Simulation summary

| Compound | Symmetry | Theory | Remark | Result |
|---|---|---|---|---|
| CdSiAsP | Cc | r2SCAN | signs depend on the cell's orientation | Pockels coefficient (r53) 0.23 pm/V; Pockels coefficient (r21) 0.22 pm/V; Pockels coefficient (r62) 0.18 pm/V; Pockels coefficient (r33) -0.01 pm/V |
| LiSr3Be3B3O9F4 | R3m | r2SCAN | signs depend on the cell's orientation | Pockels coefficient (r33) -0.90 pm/V; Pockels coefficient (r22) -0.87 pm/V; Pockels coefficient (r13) -0.10 pm/V; Pockels coefficient (r51) -0.08 pm/V |
| C2H4AgN5O5 | Cc | r²SCAN and r²SCAN+rVV10 | signs depend on the cell's orientation | Pockels coefficient (r11) 4.32 pm/V; Pockels coefficient (r53) -2.45 pm/V; Pockels coefficient (r42) 2.20 pm/V; Pockels coefficient (r51) 1.90 pm/V; Pockels coefficient (r31) -1.18 pm/V; Pockels coefficient (r33) -1.08 pm/V |
| ordered SnSe0.75S0.25 | Pm | r²SCAN and r²SCAN+rVV10 | signs depend on the cell's orientation | Pockels coefficient (r33) 3.93 pm/V; Pockels coefficient (r11) -1.29 pm/V; Pockels coefficient (r62) -0.90 pm/V; Pockels coefficient (r13) 0.83 pm/V; Pockels coefficient (r21) -0.78 pm/V; Pockels coefficient (r31) 0.66 pm/V |
| BaGeTeO6 | P-6c2 | r2SCAN | signs depend on the cell's orientation | Pockels coefficient (r22) 0.84 pm/V |
| AgB3O5 | Pna21 | r2SCAN | signs depend on the cell's orientation | Pockels coefficient (r51) 0.93 pm/V; Pockels coefficient (r13) 0.74 pm/V; Pockels coefficient (r33) 0.50 pm/V; Pockels coefficient (r42) -0.47 pm/V; Pockels coefficient (r23) 0.41 pm/V |
| 4H-GaSe | - | r²SCAN and r²SCAN+rVV10 | signs depend on the cell's orientation | Pockels coefficient (r33) 0.15 pm/V; Pockels coefficient (r51) 0.09 pm/V; Pockels coefficient (r13) 0.07 pm/V |
| K2ThF6 | P-62m | r2SCAN | signs depend on the cell's orientation | Pockels coefficient (r11) 1.00 pm/V |
| ZnKAs | P-6m2 | r²SCAN and r²SCAN+rVV10 | signs depend on the cell's orientation | Pockels coefficient (r22) -2.88 pm/V |
| K5ThF9 | Cmc21 | r2SCAN | signs depend on the cell's orientation | Pockels coefficient (r33) -0.49 pm/V; Pockels coefficient (r13) 0.45 pm/V; Pockels coefficient (r42) 0.19 pm/V; Pockels coefficient (r23) 0.05 pm/V; Pockels coefficient (r51) 0.01 pm/V |
| ZnNa2Si3O8 | P2_1 | r2SCAN | signs depend on the cell's orientation | Pockels coefficient (r32) -0.30 pm/V; Pockels coefficient (r12) -0.28 pm/V; Pockels coefficient (r61) -0.25 pm/V; Pockels coefficient (r22) 0.16 pm/V; Pockels coefficient (r52) -0.15 pm/V; Pockels coefficient (r41) -0.15 pm/V |
| wurtzite BeSe | P63mc | r2SCAN | signs depend on the cell's orientation | Pockels coefficient (r33) 0.45 pm/V; Pockels coefficient (r13) -0.24 pm/V; Pockels coefficient (r51) -0.17 pm/V |
| BiB2O5H | P3_1 | r2SCAN | signs depend on the cell's orientation | Pockels coefficient (r33) -7.16 pm/V; Pockels coefficient (r13) -5.25 pm/V; Pockels coefficient (r22) 2.23 pm/V; Pockels coefficient (r51) -1.40 pm/V; Pockels coefficient (r11) -1.04 pm/V; Pockels coefficient (r41) 0.87 pm/V |
| CaZn2Si2O7·H2O | Aea2 | r2SCAN | signs depend on the cell's orientation | Pockels coefficient (r13) -0.70 pm/V; Pockels coefficient (r42) 0.37 pm/V; Pockels coefficient (r33) -0.15 pm/V; Pockels coefficient (r23) -0.06 pm/V; Pockels coefficient (r51) 0.05 pm/V |
| ZrSc2CaO6 | R3 | r2SCAN | signs depend on the cell's orientation | Pockels coefficient (r33) 2.27 pm/V; Pockels coefficient (r11) -2.27 pm/V; Pockels coefficient (r51) -1.36 pm/V; Pockels coefficient (r22) -0.81 pm/V; Pockels coefficient (r13) -0.36 pm/V; Pockels coefficient (r41) -0.29 pm/V |
| ZnGaAlTe3Se | P1 | r²SCAN and r²SCAN+rVV10 | signs depend on the cell's orientation | Pockels coefficient (r63) 3.92 pm/V; Pockels coefficient (r41) 3.79 pm/V; Pockels coefficient (r52) 3.74 pm/V; Pockels coefficient (r23) 1.03 pm/V; Pockels coefficient (r42) 0.66 pm/V; Pockels coefficient (r43) 0.58 pm/V |